Calculated properties

r²SCAN predicts that a (110)-oriented B1 rubidium fluoride surface (terminated by half a plane of RbF over RbF) has an outward displacement of the outermost Rb atoms relative to the slab centre of -0.10 Å and an outward displacement of the outermost F atoms relative to the slab centre of -0.17 Å.
r²SCAN predicts that a (001)-oriented Y4C7 surface (space group P21/c, no. 14) (terminated by Y over 2 C) has an outward displacement of the outermost Y atoms relative to the slab centre of -0.19 Å.
r²SCAN gives a (010)-oriented ZnH2Se2O8 surface (space group P21/c, no. 14) (terminated by O (out of 3 O) over Se, 2 O (out of 3 O), O and ZnH) an outward displacement of the outermost O atoms relative to the slab centre of -0.15 Å.
r2SCAN+rVV10 gives a (001)-oriented C12H12Cl4Cu2N6 surface (space group C2/c, no. 15) (terminated by H over CH, H (out of CuH), C (out of C2H), C, Cl, N, C, CH (out of C2H), Cu (out of CuH), C and NH2Cl) an outward displacement of the outermost H atoms relative to the slab centre of 0.20 Å.